DFT results

compound, symmetry, system, method, remark, result
InGaAl2BAs5, "Cm, no. 8", -, PBEsol, -, hole mass (harmonic mean over directions) 0.335 m_e
Li6PO5Br, F-43m, +1.5% biaxial strain in the (001) plane, r2SCAN, doubtful, hole mass (harmonic mean over directions) 2.779 m_e
BaSrGeAs2, P21, -, r2SCAN, -, hole mass (harmonic mean over directions) 0.771 m_e
BiTeF, P3m1, -, TASK, -, hole mass (harmonic mean over directions) 0.521 m_e; median energy of the optical transitions 4.481 eV
CsAu, "Pm-3m, no. 221", at 4 GPa, rev-vdW-DF2, -, hole mass (harmonic mean over directions) 0.088 m_e
C28H12F4N4O2S2, P-1, at 4 GPa, HSEsol, doubtful, hole mass (harmonic mean over directions) 1.044 m_e
InTlF6, "R-3, no. 148", -, mBEEF, doubtful, hole mass (harmonic mean over directions) 2.185 m_e
SrCu2O2, "I41/amd, no. 141", +2.25% uniaxial strain along [110], PBEsol, -, "hole mass (harmonic mean over directions) 0.712 m_e; energy relative to the unstrained cell 1.178 meV/atom; uniaxial stress, positive in tension 1.283 GPa"